Computed values

[DFT-r2SCAN] FeGa₂ (#139): largest atomic moment = 1.71 μB, magnetisation = 0.00 T, size of the spin polarisation at Fermi level = 0.0 %, lead of parallel spins over the best other order = -128 meV per magnetic atom
[r2SCAN+rVV10] BaCu₄Se₄Sr (#31): formation energy = -1.03 eV/atom
[r2SCAN+rVV10] Au₂Ga₂InSn (#160), (011̄5) slab: surface energy = 0.77 J/m2
[optB86b-vdW] AsI₂Y₂ (#166): volume = 31.0 Å³/atom
[DFT-r2SCAN] Hf2CS2 (R-3m), (0001) surface: surface energy = 0.05 J/m2
[r2SCAN+rVV10] In₂Ni (#225), (331) slab, nonmagnetic calculation: work function = 4.37 eV
[r2SCAN] F/diamond(111) at a strain of −1.5%: ionisation potential = 7.95 eV, electron affinity = 3.55 eV
[DFT-r2SCAN] CuSiZr (#62): formation energy = -0.71 eV/atom